DFT results

## Au1 Cu1 Fe2 O4 (P-6m2), (0001) biaxial strain, ε∥ = +2.4%, ε⊥ = 0
SCAN+rVV10 results
near-Fermi-level density of states (DOS, window half-width ≈ 0.2 eV): 0.368 states/eV per atom
spin polarization around the Fermi energy: -69.47 %
maximum spin magnetic moment on a single atom: 4.112 Bohr magnetons
E_strained − E_unstrained: 9.975 meV per atom
mean in-plane stress σ∥ (positive = tensile): 6.418 GPa

## inverse perovskite Sc3InN, at a pressure of 1.5 GPa
HSEsol results
near-Fermi-level density of states (DOS, window half-width ≈ 0.2 eV): 0.378 states/eV per atom